Simulation summary

Crystal & Space group & System & Functional & Remark & Result \\
\hline
clean Rh(111) & - & surface Rh atom (bonded to 9 Rh, and to Cl and Al of the adsorbate; 0.1 Å above the adsorbate-free surface's top heavy atom) beside intact adsorbed AlMe2Cl, coverage 1.01 × 10¹⁴ cm⁻² & r²SCAN on r²SCAN+rVV10 geometries & partly dissociated, with a bond stretched by over 18%; at best metastable, as a reacted form is lower & ground-state QTAIM charge of Rh 0.02 e; net Bader charge of the core-ionized rhodium atom, core-hole charge included -0.08 e \\
electron-impact fragmentation of AlCl2(SH) gas into the positive ion AlCl2⁺ and the negative ion SH⁻ & - & - & PBE0-D3(BJ)//ωB97X-D3(BJ) & not checked against measurements & 0 K thermochemical threshold energy 9.62 eV \\
hafnium silicate & I41/amd & vacancy on the Hf sublattice, defect charge of -4 & r2SCAN & such values missed their lab check; the frozen core may make Si's shifts 10 to 20% too large & Si 2p core-electron binding energy shift ΔCEBE referenced to defect-free bulk (initial-state model, mean of 2 atoms at a distance of 3.0 Å from the defect centre) -1.68 eV; Si 2p core-electron binding energy shift ΔCEBE referenced to defect-free bulk (initial-state model, mean of 2 atoms at a distance of 3.6 Å from the defect centre) -1.52 eV \\
amorphous InGaZnO4 quenched at 3 K/ps & - & O atom (bonded to 3 In and 1 Zn; 2.52 Å from the defect) at interstitial H (charge -1; as H on metal; nearest metals Zn at 1.8 Å, In at 2.0 Å, Zn at 2.1 Å, Ga at 3.1 Å and Ga at 3.4 Å) & LAK on r²SCAN geometries & such values missed their lab check; a learned potential made the glass; usually not the lowest form at this charge; includes a lasting rearrangement of the glass & C_Q (e²qQ/h) of ¹⁷O -0.89 MHz \\
free pair of neutral neon and mercury atoms & - & ΔE = E_pair − ΣE_atom, lowest electronic state identified & scalar-relativistic PBE0 & not checked against measurements & pair interaction energy at an interatomic distance of 0.6 Å 681.8 eV; pair interaction energy at an interatomic distance of 0.7 Å 401.3 eV; pair interaction energy at an interatomic distance of 0.8 Å 246.4 eV; pair interaction energy at an interatomic distance of 0.9 Å 156.1 eV; pair interaction energy at an interatomic distance of 1 Å 101.4 eV; pair interaction energy at an interatomic distance of 1.1 Å 66.60 eV \\
wurtzite GaN containing 33.3 at.% lutetium relative to total cations & - & (0001) growth plane, -2% biaxial strain, disorder represented by a single quasi-random Ga32Lu16N48 supercell & PBEsol & not checked against measurements & static dielectric constant in the c-plane, strain-clamped 10.72; ε_∥(0) for E ∥ c at fixed strain 12.53 \\
Si3Ge:Bi (P-4m2, [Bi] = 7.5×10²⁰ cm⁻³, 2.08% of Si sites) & - & ordered alloy, periodic array of neutral dopants, site beside 2 Si and 2 Ge, at the undoped r2SCAN lattice, site symmetry mm2, no spin-orbit coupling & LAK on r²SCAN geometries & the same calculation in HSE06 missed its lab check; another form is close in energy, and other methods may prefer it & calculated bandgap shift of the undoped host with the same number of added electrons and a uniform compensating background 0.003 eV \\
amorphous MgSiO3 & - & one H2 molecule, at one cell's bottleneck, in a ring of 2 Mg, 3 Si and 5 O atoms, centred 1.98 Å from the nearest atom of the undisturbed glass, closest contact H to O 1.96 Å & r²SCAN+rVV10 & not checked against measurements; a learned potential made the glass; bonds of the glass change & E_a for permeation (highest transition state on the easiest route through the glass vs. the free gas) 0.96 eV; E_TS − E_min for diffusion (TS: highest point of the easiest path through the glass, min: lowest-energy site) 1.05 eV; ZPVE contribution to the permeation energy barrier 0.17 eV \\